PBE run on V2O(PO4) [Fddd] finished: density ρ = 3.89 g cm⁻³, signed distance to the hull of all other phases (positive above) = 33 meV atom⁻¹, energy of cohesion = 5.89 eV per atom, electronic density of states at the Fermi level N(EF) = 0.71 per eV per atom
r2SCAN+rVV10 run on tetragonal Cs2HgSnTe4 [I-42m] finished: density ρ = 5.86 g cm⁻³, signed distance to the hull of all other phases (positive above) = -23 meV atom⁻¹, energy of cohesion = 2.70 eV per atom
r2SCAN run on hexagonal BaBeSi [P6_3/mmc] finished: density ρ = 3.96 g cm⁻³, signed distance to the hull of all other phases (positive above) = 128 meV atom⁻¹, energy of cohesion = 3.73 eV per atom, electronic density of states at the Fermi level N(EF) = 0.31 per eV per atom
r2SCAN+rVV10 run on tetragonal AgIn2AsTe2 [I-4m2] finished: density ρ = 5.85 g cm⁻³, signed distance to the hull of all other phases (positive above) = 12 meV atom⁻¹, energy of cohesion = 3.08 eV per atom
r2SCAN run on trigonal Cs3Pb3BiSb2 [P3m1] finished: density ρ = 6.13 g cm⁻³, signed distance to the hull of all other phases (positive above) = 18 meV atom⁻¹, energy of cohesion = 2.42 eV per atom
r2SCAN run on CaCdF4 [R-3m] finished: density ρ = 4.78 g cm⁻³, signed distance to the hull of all other phases (positive above) = 1 meV atom⁻¹, energy of cohesion = 4.48 eV per atom
r2SCAN run on cubic cobalt monoboride [P2_13] finished: density ρ = 7.43 g cm⁻³, signed distance to the hull of all other phases (positive above) = 282 meV atom⁻¹, energy of cohesion = 5.46 eV per atom, electronic density of states at the Fermi level N(EF) = 0.43 per eV per atom [measured: CoB (Pnma): density 7.25 g/cm³ (291 K)]
r2SCAN run on NdNbO4 [C2/c] finished: density ρ = 6.22 g cm⁻³, signed distance to the hull of all other phases (positive above) = -95 meV atom⁻¹